Computed values

With r²SCAN+rVV10, we obtain for Ru2SeS3 (space group R-3) a magnetic moment of 0.0 Bohr magnetons per atom.

With r²SCAN+U, we obtain for V2FeAg3O8 (space group C2/c) a compression modulus of 94 GPa.

Calculations on Sc3InS6 (space group R3) with r2SCAN yield a lattice thermal conductivity along the most conductive direction at 300 K (BTE, r2SCAN) of 3.14 W m-1 K-1.

Calculations on dicopper sulfate (space group Fddd) with r²SCAN+rVV10 yield a magnetic moment of 0.0 Bohr magnetons per atom.